Computed values

* In2SnTeO8 in Cmmm, (010) surface, 10.5 Å film: r2SCAN meta-GGA electron affinity χ 6.00 eV
* V5TaC6(010) surface in C2/m, No. 12, 13.3 Å film: WC near-Fermi-level density of states (DOS, window half-width ≈ 0.2 eV) 0.557 states/eV per atom
* SrLaCoH6 in F-43m: DFT (PBEsol) near-Fermi-level density of states (DOS, window half-width ≈ 0.2 eV) 0.386 states/eV per atom, spin polarization near the Fermi level 30.98 %, G_VRH 30.60 GPa, E_Hill 79.72 GPa, C11 118.8 GPa, C12 41.64 GPa
* GaRuU in P-62m, No. 189: DFT (PBEsol) volume 17.5 Å^3/atom
* NiCoRu2Ge4 in Cm, No. 8: BEEF-vdW calculated E_gap 0.00 eV
* Ir6Pt4NiPd in P-1: DFT (PBEsol) calculated E_gap 0.00 eV
* Sc5CN4(001) surface in I4/m, No. 87, 6.7 Å film: HSE06 hybrid DFT calculated E_gap 0.00 eV
* BiCa2F(001) surface in P21/c, No. 14, 13.8 Å film: r²SCAN+SOC (remark: doubtful: it includes the strain energy of another functional's geometry) specific surface energy 0.44 J m⁻²
* Bi3SbSe2Te4 in Pm, No. 6: HSE06+D3 average nearest-neighbor distance around Sb (CN = 6) 3.007 Å, average nearest-neighbor distance around Bi (CN = 6) 3.050 Å
* ordered NbWS3.5Te0.5 in P3m1, No. 156: DFT-LDA near-Fermi-level density of states (DOS, window half-width ≈ 0.4 eV) 0.439 states/eV per atom
* SrCuTeO6 in P312, neutral Sr interstitial, 27-atom cell: r²SCAN+D3(BJ) near-Fermi-level density of states (DOS, window half-width ≈ 0.4 eV) 0.123 states/eV per atom, spin polarization near the Fermi level 95.35 %, total magnetic moment per cell 5 μ_B, largest on-site spin moment 0.990 μ_B
* NiCo(100) surface in Pnma, No. 62, 8.5 Å film: DFT (PBEsol) work function 4.99 eV
* Pb6S2Se3Te in P-3m1, No. 164, neutral Se vacancy (site 2 of 2), 36-atom cell, from the pure elements: rev-vdW-DF2 (remark: doubtful: it includes the strain energy of another functional's geometry) formation energy E_f 2.35 eV
* CuIn2Se3Cl in Cm, (010) surface, 6.1 Å film: HSE06 hybrid DFT calculated E_gap 1.83 eV
* ZnRuTi2 in P4/mmm, No. 123, Ni dopant on a Zn site, 1 in 8: PET-OMat-S (machine-learned potential) ΔE_sub -0.23 eV
* BaPt3 in R-3m, (10-10) surface, 7.9 Å film: HSE06 hybrid DFT (remark: doubtful) work function 3.65 eV